Simulation summary

vacancy on the Si sublattice near the nitrided SiO2/4H-SiC interface on the polar faces, 5.8 Å into the 4H-SiC from interface 1, the Si face, (0001), of 4H-SiC against nitrided SiO2, at a site bonded to 4 C; HISS (remark: one site in one model; one charge is only metastable; the same calculation in HSE06 missed its lab check); transition level above valence band of 4H-SiC (-2/-3): 3.77 eV